Computed values

According to HSE06, ordered In0.5Al0.5S (space group I-42d) has a computed band-gap energy of 2.31 eV.